First-principles data

compound & case & functional & result \\
\hline
free pair of neutral sodium and xenon atoms & lowest electronic state found & scalar-relativistic r2SCAN & highest occupied one-electron energy level at an internuclear separation of 2 Å -2.55 eV; highest occupied one-electron energy level at an internuclear separation of 2.2 Å -2.55 eV; highest occupied one-electron energy level at an internuclear separation of 2.4 Å -2.57 eV; highest occupied one-electron energy level at an internuclear separation of 2.6 Å -2.61 eV; highest occupied one-electron energy level at an internuclear separation of 2.8 Å -2.67 eV; highest occupied one-electron energy level at an internuclear separation of 3 Å -2.74 eV \\
free pair of neutral boron and indium atoms & lowest electronic state found & scalar-relativistic r2SCAN & highest occupied one-electron energy level at an internuclear separation of 1.5 Å -5.80 eV; highest occupied one-electron energy level at an internuclear separation of 1.6 Å -5.77 eV; highest occupied one-electron energy level at an internuclear separation of 1.8 Å -5.38 eV; highest occupied one-electron energy level at an internuclear separation of 2 Å -5.05 eV \\